Computed values

Crystal, Space group, Case, Theory, Remark, Result
tetragonal intermetallic W2Mo, "I4/mmm, tetragonal", "(101) facet, 11.9-Å-thick slab", DFT-HSE06, -, D(E) averaged from about 0.2 eV below to about 0.2 eV above EF 0.565 states/eV per atom
orthorhombic intermetallic Fe2Co, "Fmmm, orthorhombic", -, DFT-r2SCAN, -, D(E) averaged from about 0.2 eV below to about 0.2 eV above EF 0.428 states/eV per atom; mean Fermi speed 5.330 10⁵ m/s; spin polarization near EF -41.12 %; maximum local spin moment 2.681 μB
intermetallic Co2Ni2Cu, -, "(10-10) thin film, ~8 Å thick, indexed on the ordered crystal's axes, outermost Ni replaced by Pd", HSE12s, -, D(E) averaged from about 0.2 eV below to about 0.2 eV above EF 0.244 states/eV per atom; spin polarization near EF -17.31 %; maximum local spin moment 2.422 μB
tetragonal intermetallic Mg4RhNi, "I422, tetragonal", -, r2SCAN+rVV10, doubtful, D(E) averaged from about 0.2 eV below to about 0.2 eV above EF 0.464 states/eV per atom
trigonal nickel tin antimonide NiSnSb2, "P3m1, trigonal", "(11-20) facet, 8.2-Å-thick slab", mBEEF, -, D(E) averaged from about 0.2 eV below to about 0.2 eV above EF 0.420 states/eV per atom
rhombohedral intermetallic Pt2NiCu5, "R3m, rhombohedral", "(11-20) facet, 3.9-Å-thick slab", optB88-vdW, -, D(E) averaged from about 0.2 eV below to about 0.2 eV above EF 0.910 states/eV per atom; spin polarization near EF -35.21 %; maximum local spin moment 0.773 μB
hexagonal ytterbium gold indium germanide Yb3AuIn3Ge2, "P-62m, hexagonal", "(10-10) facet, 6.3-Å-thick slab", DFT-r2SCAN, doubtful, D(E) averaged from about 0.2 eV below to about 0.2 eV above EF 2.981 states/eV per atom
monoclinic intermetallic RhNi5Cu6, "P2/m, monoclinic", "(001) facet, 12.3-Å-thick slab", DFT-r2SCAN, -, D(E) averaged from about 0.2 eV below to about 0.2 eV above EF 1.069 states/eV per atom; spin polarization near EF -62.47 %; maximum local spin moment 0.831 μB
Sc4FeCo3, I4/mmm, -, DFT-HSE06, -, D(E) averaged from about 0.2 eV below to about 0.2 eV above EF 0.277 states/eV per atom
NbF4, I4/mmm, "sheet, 3 layers", optPBE-vdW, "doubtful: the average over energy may be far from the value at the Fermi level itself, and can even change the other way", D(E) averaged from about 0.2 eV below to about 0.2 eV above EF 0.573 states/eV per atom
HfTa5Mo6, Immm, "(001) surface, 20.4 Å film", DFT-r2SCAN, -, D(E) averaged from about 0.2 eV below to about 0.2 eV above EF 0.846 states/eV per atom
tetragonal intermetallic LaYBi, "P4/nmm, tetragonal", "(100) facet, 11.5-Å-thick slab", DFT-PBEsol, -, D(E) averaged from about 0.2 eV below to about 0.2 eV above EF 1.380 states/eV per atom
hexagonal magnesium iridium germanide MgIrGe, "P-62m, hexagonal", -, OFR2, doubtful, D(E) averaged from about 0.2 eV below to about 0.2 eV above EF 0.340 states/eV per atom
monoclinic intermetallic Ca3PdNi, "P21/m, monoclinic", "(010) facet, 6.2-Å-thick slab", DFT-PBEsol, -, D(E) averaged from about 0.2 eV below to about 0.2 eV above EF 0.442 states/eV per atom
ordered Cs1.5Rb1.5Bi, -, "(11-20) thin film, with a thickness of about 10 Å", vdW-DF3-opt2, -, D(E) averaged from about 0.2 eV below to about 0.2 eV above EF 0.888 states/eV per atom
orthorhombic intermetallic Ag2In, "Pnma, orthorhombic", "(100) facet, 11.9-Å-thick slab", optPBE-vdW, doubtful, D(E) averaged from about 0.2 eV below to about 0.2 eV above EF 0.363 states/eV per atom
intermetallic Sc5Pd4Al, -, "(101) thin film, thickness ≈ 10 Å, indexed as {510} in the underlying cubic cell, Rh substituted for the outermost Pd", DFT-r2SCAN, -, D(E) averaged from about 0.2 eV below to about 0.2 eV above EF 0.716 states/eV per atom
tetragonal scandium cobalt carbide ScCoC2, "P4/nmm, tetragonal", "(100) facet, 11.6-Å-thick slab", DFT (LDA), -, D(E) averaged from about 0.2 eV below to about 0.2 eV above EF 0.289 states/eV per atom
AuIn6Bi2, P2/m, "(110) surface, 7.6 Å film", DFT-r2SCAN, -, D(E) averaged from about 0.2 eV below to about 0.2 eV above EF 0.342 states/eV per atom
trigonal titanium indium oxide Ti6In2O, "P-3m1, trigonal", "(10-10) facet, 20.3-Å-thick slab", vdW-DF3-opt2, -, D(E) averaged from about 0.2 eV below to about 0.2 eV above EF 1.222 states/eV per atom
tetragonal yttrium bismuth sulfide Y5Bi4S, "I4/m, tetragonal", "(110) facet, 20.4-Å-thick slab", SOGGA, -, D(E) averaged from about 0.2 eV below to about 0.2 eV above EF 0.301 states/eV per atom
trigonal intermetallic Mg2Pd4In3, "P-3m1, trigonal", "(11-20) facet, 6.8-Å-thick slab", vdW-DF2, -, D(E) averaged from about 0.2 eV below to about 0.2 eV above EF 0.413 states/eV per atom
tetragonal intermetallic Pd2In3, "P4/mbm, tetragonal", "(100) facet, 10.9-Å-thick slab", DFT-PBEsol, -, D(E) averaged from about 0.2 eV below to about 0.2 eV above EF 0.436 states/eV per atom
tetragonal intermetallic La9Ga4, "I4/m, tetragonal", "(101) facet, 14.0-Å-thick slab", DFT-PBEsol, -, D(E) averaged from about 0.2 eV below to about 0.2 eV above EF 1.227 states/eV per atom
Sc2ZnAl3, P63/mmc, "(10-10) surface, 4.6 Å film", DFT-HSE06, doubtful, D(E) averaged from about 0.2 eV below to about 0.2 eV above EF 0.749 states/eV per atom
La2Cu2GeSn, P-6m2, -, DFT-PBEsol, doubtful, D(E) averaged from about 0.2 eV below to about 0.2 eV above EF 0.405 states/eV per atom
AuBi, -, "(001) film, about 12 Å thick, with Ag for the outermost Au", DFT-r2SCAN, -, D(E) averaged from about 0.2 eV below to about 0.2 eV above EF 0.403 states/eV per atom
rhombohedral intermetallic Y4Ag2InGa, "R-3m, rhombohedral", "(11-20) facet, 12.8-Å-thick slab", DFT-PBEsol, -, D(E) averaged from about 0.2 eV below to about 0.2 eV above EF 0.836 states/eV per atom
cubic intermetallic V2MoFe, "Fm-3m, cubic", "(110) facet, 4.1-Å-thick slab", DFT-r2SCAN, -, D(E) averaged from about 0.2 eV below to about 0.2 eV above EF 1.188 states/eV per atom
rhombohedral intermetallic Sc4PdZnGa2, "R-3m, rhombohedral", "(11-20) facet, 11.7-Å-thick slab", DFT (LDA), -, D(E) averaged from about 0.2 eV below to about 0.2 eV above EF 0.763 states/eV per atom
trigonal niobium vanadium carbide Nb4V2C3, "P31m, trigonal", "(10-10) facet, 4.6-Å-thick slab", DFT-r2SCAN, -, D(E) averaged from about 0.2 eV below to about 0.2 eV above EF 0.905 states/eV per atom
hexagonal GeN2SiV4, "P-6m2, hexagonal", "(11-20) facet, 5.9-Å-thick slab", DFT-PBEsol, -, D(E) averaged from about 0.2 eV below to about 0.2 eV above EF 1.001 states/eV per atom